At the ωB97M-V/SMD//B3LYP-D4 level, transition state 2 for aqueous-phase rupture of the Ge–O bond by H₂O in a Ge(OH)3-OGe(OH)3 cluster representing GeO2 (4 further explicit waters, in pure water, associative path; at this point: H transfer) shows a WBI of the Ge–O bond to the leaving group of 0.64, a central Ge atomic charge (IAO) of 1.72 e and a net atomic charge of the leaving O from IAO population analysis of -0.92 e.
At the ωB97M-V/SMD//B3LYP-D4 level, the first intermediate in the aqueous cleavage of the Ge-O bond of Ge(OH)F2-OSiH3 (a cluster model of SiGe's oxide) by H3PO4 (3 further explicit waters, etchant at 1 mol/L, associative path; at this point: adduct) shows a WBI of the Ge–O bond to the leaving group of 0.75, a central Ge atomic charge (IAO) of 1.81 e and a net atomic charge of the leaving O from IAO population analysis of -0.97 e.
According to ωB97M-V/SMD//B3LYP-D4, the fifth transition state in the aqueous cleavage of the Ge-O bond of GeF3-OSi(OH)3 (a cluster model of a silicate of Ge) by HF with H3O⁺ (3 further explicit waters, etchant at 1 mol/L, its parts already together, associative path; at this point: Ge-O breaks) has a WBI of the Ge–O bond to the leaving group of 0.06, a central Ge atomic charge (IAO) of 1.91 e and a net atomic charge of the leaving O from IAO population analysis of -0.89 e.
According to ωB97M-V/SMD//B3LYP-D4, the intermediate in the aqueous cleavage of the Ge-O bond of Ge(GeH3)3-OGeH3 (a cluster model of germanium's native oxide) by acid hydrolysis with H3O⁺ (3 further explicit waters, etchant at 1 mol/L, associative path; at this point: adduct) has a WBI of the Ge–O bond to the leaving group of 0.20, a central Ge atomic charge (IAO) of 0.37 e and a net atomic charge of the leaving O from IAO population analysis of -0.81 e.
At the ωB97M-V/SMD//B3LYP-D4 level, the first transition state for H2O2 with an intact O-O bond cleaving the Ge-O linkage of Ge(OGeH3)2(OH)-OGeH3, a GeO2 cluster model, in aqueous solution (3 further explicit waters, etchant at 1 mol/L, associative path; at this point: Ge-O forms and 2 H transfers) shows a WBI of the Ge–O bond to the leaving group of 0.67, a central Ge atomic charge (IAO) of 1.68 e, a net atomic charge of the leaving O from IAO population analysis of -0.90 e and a WBI of the forming Ge–O bond of 0.42.